DFT results

Crystal & Space group & Case & Functional & Solution energy of Lu on the Ti site [eV] & E$_{sol}$(Lu_Ti) at the solubility limit [eV] & Lu_Ti defect relaxation volume ΔV$_{rel}$ [Å^3] \\
\hline
Ti3SiN & Cmcm & dilute Lu solute & DFT-r2SCAN & 0.34 & 1.12 & 8.3 \\